DFT results

- amorphous InGaZnO4, O atom (bonded to 1 In and 2 Ga; to 1 In, 2 Ga and 1 Zn without the defect; 3.65 Å from the defect) at an O vacancy (charge +2; the missing O was bonded to 1 In and 3 Zn; nearest metals Zn at 2.2 Å, In at 2.2 Å, Zn at 2.4 Å, Zn at 2.5 Å and Zn at 3.3 Å): LAK on r²SCAN geometries (remark: such values missed their lab check; a learned potential made the glass) quadrupole coupling C_Q of ¹⁷O 4.62 MHz